First-principles data

[r2SCAN with HSE06 band edges] ZnTi(BO3)2 (space group P21/c), Nb substitutional on Ti (Nb_{Ti}), growth conditions most conducive to defect formation (remark: further charges may be stable): formation energy with Fermi level at valence band top (charge +1) = -3.04 eV, formation energy with Fermi level at valence band top (charge 0) = 0.47 eV, formation energy with Fermi level at valence band top (charge -1) = 5.82 eV
[r²SCAN] BaAu2GaAl (space group I-4m2): field gradient Vzz (Au) = 6.66 ×10²¹ V/m², field gradient's asymmetry (Au) = 0.02
[r²SCAN] Na3AuS2 (space group R-3c), Au-197 Moessbauer spectrometry: quadrupole splitting (Au) = -6.49 mm/s, field gradient Vzz (Au) = -61.2 ×10²¹ V/m², field gradient's asymmetry (Au) = 0.00
[r²SCAN] RbZnBe3F9 (space group P-6c2), at 300 K: frequency below which heat is carried in 100 nm grains (50%) = 55 cm-1